Calculated properties

- gas-phase reaction In(dmap) + H2O → In(OH) + Hdmap, dmap: 1-dimethylamino-2-propoxo: r²SCAN-D4//PBE0-D3(BJ) (remark: not checked against measurements) heat of reaction at 298 K (ΔH, negative if exothermic) 38.6 kJ/mol
- gas-phase reaction VCp2 + HF → VCpF + CpH: ωB97M-V//PBE0-D3(BJ) (remark: not checked against measurements) heat of reaction at 298 K (ΔH, negative if exothermic) 75.2 kJ/mol, free energy change ΔG for the reaction at 298 K, 1 bar 60 kJ/mol, free energy change ΔG for the reaction at 500 K, 1 bar 51 kJ/mol, free energy change ΔG for the reaction at 700 K, 1 bar 41 kJ/mol
- gas-phase abstraction Hf(N(CH3)2)4 + H → Hf(CH3NCH2)(N(CH3)2)3 + H2: ωB97M-V//ωB97X-D3(BJ) (remark: this method missed its lab check on transition metals' reaction enthalpies) heat of reaction ΔH at 298 K -59.7 kJ/mol, free enthalpy of reaction ΔrG at 100 °C and 1 bar -72.1 kJ/mol, free enthalpy of reaction ΔrG at 200 °C and 1 bar -76.1 kJ/mol, free enthalpy of reaction ΔrG at 300 °C and 1 bar -80.3 kJ/mol, free enthalpy of reaction ΔrG at 400 °C and 1 bar -84.5 kJ/mol
- the gas-phase reaction ReF6 + H2O → ReF5(OH) + HF: r²SCAN-D4//PBE0-D3(BJ) (remark: not checked against measurements; spin-orbit coupling is treated only roughly) heat of reaction at 298 K (ΔH, negative if exothermic) 5.7 kJ/mol
- the gas-phase reaction Ru(hfac)2(CO)2 + H2 → RuH(hfac)(CO)2 + Hhfac, hfac: hexafluoroacetylacetonato: ωB97M(2)//PBE0-D3(BJ) (remark: not checked against measurements) heat of reaction at 298 K (ΔH, negative if exothermic) 84.7 kJ/mol
- the gas-phase reaction Hf(MeCp)2(CH3)2 + SiH3NHSiH3 → Hf(N(SiH3)2)(MeCp)(CH3)2 + MeCpH, second reactant: a molecular model of an imide bridge; surface modeled: silicon nitride; MeCpH: 1-methylcyclopentadiene: PBE0-D3(BJ)//ωB97X-D3(BJ) (remark: not checked against measurements) heat of reaction ΔH at 298 K 58.7 kJ/mol
- the gas-phase ligand exchange SiHCl3 + AlH(CH3)2 → SiH2Cl2 + Al(CH3)2Cl: ωB97M-V//ωB97X-D3(BJ) (remark: not checked against measurements) heat of reaction ΔH at 298 K -77.6 kJ/mol, free enthalpy of reaction ΔrG at 100 °C and 1 bar -79.4 kJ/mol, free enthalpy of reaction ΔrG at 200 °C and 1 bar -79.7 kJ/mol, free enthalpy of reaction ΔrG at 300 °C and 1 bar -80.0 kJ/mol, free enthalpy of reaction ΔrG at 400 °C and 1 bar -80.2 kJ/mol
- gas-phase reaction SiBr2I2 → SiBr2 + I2: rev-vdW-DF2//PBE0-D3(BJ) (remark: not checked against measurements) ΔH_rxn at 298 K 244.5 kJ/mol
- gas-phase reaction Mo(CO)5 + Si(NH2)(OSiH3)3 → MoH(NHSi(OSiH3)3)(CO)5, second reactant: a molecular model of an amino group on oxide; surface modeled: silicon oxynitride: PW6B95-D3(BJ)//ωB97X-D3(BJ) (remark: not checked against measurements; the pair has a much lower bound form, so the molecule may stay on the site instead; the product's new H bridges the metal and a ligand's carbon) heat of reaction ΔH at 298 K 48.2 kJ/mol
- gas-phase reaction Ga(OiPr) → GaH + Me2CO: r²SCAN-D4//PBE0-D3(BJ) (remark: not checked against measurements) heat of reaction at 298 K (ΔH, negative if exothermic) 186.3 kJ/mol
- gas-phase reaction Hf(CH3)2Cp2 + Si(O)(OSiH3)3 → Hf(CH2)(CH3)Cp2 + Si(OH)(OSiH3)3, second reactant: a molecular model of a non-bridging oxygen, which is an Si-O radical; surface modeled: silica: ωB97M-V//ωB97X-D3(BJ) (remark: not checked against measurements) heat of reaction ΔH at 298 K -101.7 kJ/mol, free enthalpy of reaction ΔrG at 100 °C and 1 bar -101.9 kJ/mol, free enthalpy of reaction ΔrG at 200 °C and 1 bar -102.6 kJ/mol, free enthalpy of reaction ΔrG at 300 °C and 1 bar -103.4 kJ/mol, free enthalpy of reaction ΔrG at 400 °C and 1 bar -104.4 kJ/mol
- gas-phase reaction Ru(PhEt)(chd) → Ru(PhEt) + chd, PhEt: ethylbenzene, chd: 1,3-cyclohexadiene: ωB97M(2)//PBE0-D3(BJ) (remark: not checked against measurements; far from the other functionals) ΔH_rxn at 298 K 402.4 kJ/mol
- gas-phase reaction CH3C(O)OH + Si(NH2)(OSiH3)3 → NH3 + Si(OSiH3)3(OC(O)(CH3)), second reactant: a molecular model of an amino group on oxide; surface modeled: silicon oxynitride: r²SCAN-D4//ωB97X-D3(BJ) (remark: not checked against measurements) heat of reaction ΔH at 298 K -45.5 kJ/mol
- gas-phase reaction CH3CHCHCCH → CH2CHCHCCH + H: r²SCAN-D4//PBE0-D3(BJ) ΔH_rxn at 298 K 319.7 kJ/mol
- gas-phase reaction Ti(CH3)2Cp2 → Ti(CH2)Cp2 + CH4: PBE0-D3(BJ) (remark: not checked against measurements) ΔH_rxn at 298 K 88.3 kJ/mol, reaction entropy change, ΔSr, at 298 K and 1 bar 135 J/(mol K)
- gas-phase reaction N2H4 → NHNH + H2: r²SCAN-D4//PBE0-D3(BJ) (remark: not checked against measurements) ΔH_rxn at 298 K 114.7 kJ/mol
- the gas-phase oxidative addition IrCl3 + SiH4 → IrH(SiH3)Cl3: ωB97M-V//ωB97X-D3(BJ) (remark: this method missed its lab check on transition metals' reaction enthalpies; a ground state's spin is unsure; a species has a lower, rearranged form; strong spin-orbit coupling is left out) heat of reaction ΔH at 298 K -113.7 kJ/mol, free enthalpy of reaction ΔrG at 100 °C and 1 bar -58.0 kJ/mol, free enthalpy of reaction ΔrG at 200 °C and 1 bar -43.0 kJ/mol, free enthalpy of reaction ΔrG at 300 °C and 1 bar -28.3 kJ/mol, free enthalpy of reaction ΔrG at 400 °C and 1 bar -13.7 kJ/mol
- gas-phase reaction Ta(NtBu)(NEt2)3 → Ta(NtBu)(NHEt)(NEt2)2 + C2H4: ωB97M(2)//PBE0-D3(BJ) (remark: not checked against measurements) heat of reaction at 298 K (ΔH, negative if exothermic) 81.4 kJ/mol
- the gas-phase reaction iPr-dad → CH3CH(CH3)NCHCHN + CH3CHCH3, iPr-dad: 1,4-diisopropyl-1,4-diazabutadiene: optB88-vdW//PBE0-D3(BJ) (remark: not checked against measurements) ΔH_rxn at 298 K 306.5 kJ/mol
- the gas-phase insertion MoOF4 + SiCl2 → MoO(SiCl2F)F3: PW6B95-D3(BJ)//ωB97X-D3(BJ) (remark: the same calculation in ωB97M-V missed its lab check on transition metals' reaction enthalpies) heat of reaction ΔH at 298 K -179.8 kJ/mol
- the gas-phase reaction TiMe4 + HF → TiMe3F + CH4: PBE0-D3(BJ) (remark: not checked against measurements) heat of reaction at 298 K (ΔH, negative if exothermic) -225.6 kJ/mol, ΔS(298 K, 1 bar) for the reaction -2 J/(mol K)
- gas-phase reaction W(NMe2)6 → WH(NMe2)5 + MeN=CH2: ωB97M(2)//PBE0-D3(BJ) (remark: not checked against measurements) heat of reaction at 298 K (ΔH, negative if exothermic) 183.2 kJ/mol
- gas-phase reaction Si(OCH3)3(CH2CH2CH3) + cyclo[OSiH2OSiH2OSiH2OSiH2] → Si(OCH3)2(CH2CH2CH3)(OSiH2OSiH2OSiH2OSiH2OCH3), second reactant: a molecular model of a siloxane ring of four Si; surface modeled: silica: PBE0-D3(BJ)//ωB97X-D3(BJ) (remark: not checked against measurements) heat of reaction ΔH at 298 K -38.3 kJ/mol
- the gas-phase reaction Si(CH3)3(OH) → Si(CH3)2(OH) + CH3: ωB97M-V//PBE0-D3(BJ) (remark: not checked against measurements) ΔH_rxn at 298 K 398.7 kJ/mol